Computed values

| compound | space group | system | functional | result |
|---|---|---|---|---|
| Lu2Y2C3 | I213 | - | HSE06 | computed bandgap energy 1.14 eV |
| Y3Ir7Si4 | C2/m | - | r²SCAN | bulk modulus 206 GPa |
| GaTi2VO8 | Cmce | (001) surface | HSE06, with the vacuum from r2SCAN+rVV10 | electron affinity χ of the lowest-energy surface calculated with HSE06 5.93 eV |
| La5RhTe4 | R-3m, No. 166 | - | r2SCAN+rVV10 | magnetic moment per atom 0.00 μB/atom |
| Al2LaOs | Cmcm, No. 63 | - | PBEsol | density 7.95 g/cm3; decomposition energy (negative if stable) 37 meV per atom; DOS at EF 0.55 per eV per atom |
| KTe2Tl | I4/mcm, No. 140 | - | HSE06 | computed bandgap energy 0.61 eV |
| Mg15AlTe8Se8 | R3m | (11-20) surface | r²SCAN | specific surface energy 0.40 J m-2 |
| MgNZr2(0001) surface | R-3m, No. 166 | - | r²SCAN | specific surface energy 1.28 J m-2 |